crystal	symmetry	method	phonon cut-off frequency ν<sub>max</sub> [cm^-1]	highest zone-center longitudinal optical phonon frequency [cm^-1]	⟨ω<sub>ph</sub>⟩ [cm^-1]	Debye temperature θ<sub>D</sub> from the average phonon frequency [K]	largest gap in the phonon spectrum [cm^-1]	zero-point energy [meV atom⁻¹]
K<sub>2</sub>HgCl<sub>4</sub>·H<sub>2</sub>O	Pbam	r2SCAN	3635	3635	449	860	1914	83.4
AgS<sub>3</sub>ScSr	P2<sub>1</sub>/m	r2SCAN	346	346	177	339	0	32.9
barium hydride nitride (Ba<sub>2</sub>NH)	R-3m	r2SCAN	802	800	241	463	36	44.9
AgO<sub>8</sub>S<sub>2</sub>Sc	C2/m	r2SCAN	1281	1281	478	917	328	88.9